Calculations on AgCu₂AsS₄ (Pmn2₁) with PET-OMat-S (machine-learned potential) yield a bulk modulus of 65 GPa.
Calculations on a Zr₆CuAs₂(10-10) slab (P-62m) (6.4 Å film) with LDA yield a density of states within about 0.2 eV of the Fermi level of 1.529 states/eV per atom.
With r2SCAN, we obtain for a Ga_Zn center in Sr₃Pt₇Zn₂ (C2/m) (1 in 6) a substitution energy of -0.4 eV.
With r2SCAN, we obtain for La₄SnPbO₁₀ (P2/m) a formation energy of -2.9 eV/atom.
Calculations on a neutral Va_Pt center (site 4 of 4) in Ca₃LaPt₈ (P1) (36-atom cell, from the pure elements) with r2SCAN+SOC (remark: doubtful: it includes the strain energy of another functional's geometry) yield a formation energy of 2.4 eV.
With HSE06, we obtain for a neutral Baᵢ center in Ba₂Rh₅Ge₄ (Fmmm) (33-atom cell) a density of states within about 0.4 eV of the Fermi level of 0.258 states/eV per atom.
With rVV10, we obtain for a neutral Va_In center (site 3 of 5) in In₅GaSe₄S₂ (P3m1) (36-atom cell, from the pure elements) a formation energy of 2.3 eV.
With SOGGA, we obtain for the (010) surface of Zr3Ti2N5 (Immm) (8.9 Å film) a density of states within about 0.2 eV of the Fermi level of 0.488 states/eV per atom.
Calculations on V₂Se₃ (P2₁/m) with r2SCAN yield a density of states within about 0.4 eV of the Fermi level of 0.673 states/eV per atom.
Calculations on Sr₂OPo (P4/nmm) with PBEsol yield an elastic Debye temperature of 205.4 K.
With r2SCAN+SOC, we obtain for a TiTaMo₃(100) slab (Fmm2) (9.5 Å film) a work function of 3.8 eV.
Calculations on a Co₄NiCu(11-20) slab (P3m1) (4.9 Å film) with vdW-DF yield a magnetic moment of 1.2 μB/atom.
With PBEsol, we obtain for H substituting for F (next to 2 Ni and 1 Zn) in SrNi2ZnF8 (Cmmm) (1 in 32) a substitution energy of 3.7 eV.
With HSE06, we obtain for Hf₃Cu₄Ge₂ (P-62m) a computed band gap of 0.0 eV.
With r2SCAN, we obtain for a two-dimensional structure of WMo₂S₅Te (Cm) (2 layers) (remark: doubtful) an electron affinity of 3.7 eV.
With rMS-RPBEl, we obtain for an As_Nb center (site 1 of 2) in NbSe₂ (P6₃/mmc) (1 in 12) (remark: doubtful: it includes the strain energy of another functional's geometry) a substitution energy of 3.2 eV.